Calculated properties

1. orthorhombic In2Ga3O6N [Pmma]: r2SCAN ΔHf -1.73 eV/atom
2. Sr2PH [P21/c], (001) surface: r2SCAN+rVV10 surface energy σ 0.79 J m-2